First-principles data

formula & space group & case & functional & remark & result & experiment \\
\hline
orthorhombic In₃Al₂B₃P₈ & P222, orthorhombic & - & MS2 & - & volume per atom 18.4 A^3/atom & - \\
tetragonal Zr₂PdSi₂ & P4/mbm, tetragonal & - & HSE & - & D(E) averaged from about 0.4 eV below to about 0.4 eV above EF 0.288 states/eV per atom & - \\
triclinic In₃Ga₃P₂SbAs₃ & P1, triclinic & - & GGA-PBEsol & - & ΔEf -0.20 eV atom⁻¹ & - \\
GeBi2Te4 & R-3m & - & MS2 & - & computed maximum gap around the Fermi energy 0.708 eV; computed highest occupied to lowest unoccupied eigenvalue gap 0.708 eV & band gap 0.23 eV \\
monoclinic Ta₉Nb₂ & C2/m, monoclinic & - & r²SCAN & - & D(E) averaged from about 0.4 eV below to about 0.4 eV above EF 1.284 states/eV per atom & - \\
orthorhombic Al₂TiO₅ & Cmc2₁, orthorhombic & aluminum-site zinc (ZnAl) (site 1 of 2), 1 in 12 & PBE0 & - & computed maximum gap around the Fermi energy 3.628 eV; computed highest occupied to lowest unoccupied eigenvalue gap 1.826 eV; total spin moment ms of the cell 1 μB; largest local magnetic moment (spin contribution) 0.279 μB & - \\
MgCd7S8 & P3m1 & Ag substituting for Cd (site 2 of 3), 1 in 14 & r²SCAN & - & a 8.257 Å; c lattice constant 6.761 Å; average distance from the impurity site to the 4 nearest atoms 2.518 Å; relative change in volume per atom -0.566 % & - \\
Nb12BiSb3 & Fm-3 & - & MS2 & doubtful: it includes the strain energy of another functional's geometry & ΔEf -0.32 eV atom⁻¹ & - \\
Ta2Mo5 & R-3m & (0001) surface, 12.8 Å film & HSE & - & computed band gap Eg 0.00 eV & - \\
Bi2Si3O9 & P63/m & - & OFR2 & doubtful: it includes the strain energy of another functional's geometry & ΔEf -2.25 eV atom⁻¹ & - \\
MgCd3S2Se2 & R3m & Bi substituting for Mg, 1 in 4 & DD-r²SCANH & doubtful & computed maximum gap around the Fermi energy 1.088 eV & - \\
orthorhombic Y₃Co & Pnma, orthorhombic & (0 0 1) surface plane, 6.2 Å film & BEEF-vdW & doubtful: it includes the strain energy of another functional's geometry & surface energy per unit area 1.12 J/m^2 & - \\
CaMgAgGa & F-43m & (110) surface, 12.2 Å film & GGA-PBEsol & - & work function φ 3.41 eV & - \\
W2MoS4Te2 & Cm & sheet, 2 layers & HSE06+D3 & - & computed lowest direct band-gap energy E_dir 1.006 eV & - \\
anti-CdI2-type Ti₂O & - & titanium-site rhenium (ReTi), 1 in 18 & r²SCAN & - & ΔE_sub 2.71 eV & - \\
Sb4SeTe5 & Imm2 & - & PET-OMAD-S (machine-learned potential) & - & volume per atom 29.8 A^3/atom & - \\
tetragonal Rb₃IrO₄ & I4/mmm, tetragonal & iridium-site platinum (PtIr), 1 in 4 & r²SCAN+D3(BJ) & doubtful: the cells may be in different spin or electronic states, so their differences needn't come from the stated change & total spin moment ms of the cell 9 μB & - \\
EuAgSeF & - & (101)-oriented slab, about 11 Å thick & HSE & doubtful & computed band gap Eg 1.09 eV & - \\
DyNiIn2 & Cmcm & - & MACE-MPA-0 (machine-learned potential) & - & volume per atom 20.9 A^3/atom & - \\
La2Rh4AuAs3 & P-4m2 & neutral Rh vacancy (site 2 of 3), 30-atom cell & GGA-PBEsol & - & D(E) averaged from about 0.4 eV below to about 0.4 eV above EF 0.581 states/eV per atom & - \\
C11b Cr₂Al & - & chromium-site nickel (NiCr), 1 in 18 & r²SCAN & - & ΔE_sub -0.58 eV & - \\
orthorhombic VMo & Pmmn, orthorhombic & vanadium-site tantalum (Ta_V) (next to 8 Mo and 6 V), 12.5% Ta & r²SCAN & - & a 3.100 Å; cell parameter along the b axis 4.405 Å; c lattice constant 8.622 Å; average distance from the impurity site to the 14 nearest atoms 2.872 Å; relative change in volume per atom 2.274 % & - \\
tetragonal Cs₂TlCl₅ & I4mm, tetragonal & - & r²SCAN+SOC & - & directionally averaged hole effective mass (harmonic mean) 2.418 m₀ & - \\
monoclinic Ag₂Zn₂TeO₆ & C2/m, monoclinic & (0 1 0) surface plane, 4.6 Å film & DFT-LDA & - & electron affinity χ 4.62 eV & - \\